Sn₂SSe [P4/mmm, #123] (on the lattice of Pb2SSe) was studied in AM05, where its calculated bandgap equals 0.0 eV.

Within SevenNet-l3i5 (machine-learned potential), InAl₄N₅ [R3̄m, #166] is found to have a bulk modulus B of 259 GPa.

Within DFT (PBE), SrAl2HfO6 [Imm2] (+3% biaxial strain in the (100) plane, other dimensions held) is found to have an energy relative to the unstrained structure of 22.57 meV per atom and a mean in-plane stress σ_∥ (positive = tensile) of 10.89 GPa.

Within DFT (PBEsol), LiAu3 [I4/mmm] is found to have a density of states within about 0.2 eV of the Fermi energy of 0.225 states/eV per atom and an average v_F of 11.04 10⁵ m/s.

ThInTe [P4/nmm, #129] was studied in PET-OMat-S (machine-learned potential), where its polycrystalline shear modulus in the Voigt-Reuss-Hill approximation equals 29.46 GPa, its Young's modulus E in the Hill approximation equals 76.70 GPa, its single-crystal elastic constant C11 equals 95.90 GPa, its single-crystal elastic constant C12 equals 68.67 GPa, its single-crystal elastic constant C13 equals 44.08 GPa and its single-crystal elastic constant C33 equals 83.67 GPa.

yttrium orthoniobate [Cmmm, #65] was studied in GW (G₀W₀@PBE), where its calculated bandgap equals 3.8 eV. Experiment gives YNbO4 (C2/c) a band gap of 4.1 eV.

Within DFT (PBEsol), YAlS3 [R-3c] is found to have a wavenumber of the lowest-lying optical phonon at the Brillouin zone centre (negative if imaginary) of -110.4 1/cm, a ⟨ε_∞⟩ of 8.257 and a mean long-wavelength refractive index of 2.874.

A 2D slab of moly disulfide was studied in non-SCC DFTB+LJ (tight binding), where its m_e* equals 0.59 mₑ.

Within DFT (PBE), κ-Co₃AlC (on the lattice of Co3ZnC) is found to have an average nearest-neighbor distance ⟨d_NN⟩ of 2.021 angstrom and a mean distance d_avg of the 12 nearest atoms from the Al site of 2.640 angstrom.

Within HSE06@PBE, a 2D slab of SnGe₃Se₄ (remark: doubtful) is found to have an IP of 4.6 eV.

Within rev-vdW-DF2, Hf3SSe5 [R3] (+1% biaxial strain in the (0001) plane, other dimensions held) is found to have a m_e* of 0.49 mₑ.

aluminum orthoniobate [Cmmm, #65] (+2.4% biaxial strain in the (010) plane, other dimensions held) was studied in DFT (PBE), where its energy relative to the unstrained structure equals 20.93 meV per atom and its mean in-plane stress σ_∥ (positive = tensile) equals 12.95 GPa.